Calculated properties

With DFT (r2SCAN), we obtain for AlCsS2 (C2/c, #15) a D_calc of 2.970 g/cm^3, a length of lattice vector a of 7.541 Å, a lattice parameter b of 12.40 Å, a c of 5.790 Å and a conventional unit cell angle β of 112.2 degrees.
Calculations on SrLa2Al2 (Cmmm) with vdW-DF-C09 yield a DOS near EF (about ±0.2 eV) of 1.217 states/eV per atom.